Simulation summary

1. zinc-blende GaAs (F-43m), O on As's site, charge 0, spin 1/2, about C3v symmetry, nucleus: As with 4 Ga at 2.45 to 2.48 Å, 8.33 Å from the atom with the most spin, mean of 6 alike: r2SCAN on HSE06 geometries (remark: this charge is never the stable one; the isotropic part lacks core polarization; in a test radical the isotropic part was over 25% off the all-electron value) ⁷⁵As isotropic hyperfine coupling constant a_iso 7.89 MHz, ⁷⁵As dipolar hyperfine coupling A_dip (A∥ = A_iso + 2A_dip) 0.77 MHz
2. beta-Ga2O3, As incorporated on the O sublattice, charge 0, spin 1/2, on the O site with 3 Ga at a mean 1.91 Å, about Cs symmetry, nucleus: As with 3 Ga at 2.26 to 2.34 Å, part of the defect and with the most spin: r2SCAN on HSE06 geometries (remark: this charge is never the stable one; the isotropic part lacks core polarization; in a test radical the isotropic part was over 25% off the all-electron value) ⁷⁵As isotropic hyperfine coupling constant a_iso 255 MHz, ⁷⁵As dipolar hyperfine coupling A_dip (A∥ = A_iso + 2A_dip) 226 MHz
3. beta-Si3N4, As incorporated on the Si sublattice, charge 0, spin 1/2, about Cs symmetry, nucleus: As with 4 N at 1.84 to 1.93 Å, part of the defect and with the most spin: PBEsol on HSE06 geometries (remark: this charge is never the stable one; the isotropic part lacks core polarization; in a test radical the isotropic part was over 25% off the all-electron value) ⁷⁵As isotropic hyperfine coupling constant a_iso 4864 MHz, ⁷⁵As dipolar hyperfine coupling A_dip (A∥ = A_iso + 2A_dip) 36.3 MHz
4. monoclinic HfO2 (P21/c), As on Hf's site, charge -2, spin 1/2, about C1 symmetry, nucleus: As with 2 O at 1.85 to 1.86 Å, part of the defect and with the most spin: hybrid DFT (HSE06) (remark: this charge is never the stable one; the isotropic part lacks core polarization; in a test radical the isotropic part was over 25% off the all-electron value) ⁷⁵As isotropic hyperfine coupling constant a_iso -137 MHz, ⁷⁵As dipolar hyperfine coupling A_dip (A∥ = A_iso + 2A_dip) 290 MHz
5. 4H-SiC, vacancy-As pair (V(Si)–As(Si)), 4H polytype, charge -1, spin 1, on the quasi-cubic site of Si and the quasi-cubic site of Si, about C1 symmetry, nucleus: As with 4 C at 1.82 to 1.95 Å, part of the defect, 4.88 Å from the atom with the most spin: hybrid DFT (HSE06) (remark: the isotropic part lacks core polarization; in a test radical the isotropic part was over 25% off the all-electron value) ⁷⁵As isotropic hyperfine coupling constant a_iso -1.06 MHz, ⁷⁵As dipolar hyperfine coupling A_dip (A∥ = A_iso + 2A_dip) 0.29 MHz